Calculated properties

Crystal & Symmetry & System & Theory & Volume [Å³/atom] \\
\hline
Li2ScTiRh4 & R-3m & - & DFT (PBE) & 14.3 \\
PbSi$_{4}$C$_{5}$ & R3m & -1% uniaxial strain along [0001] & DFT (PBE) & 11.9 \\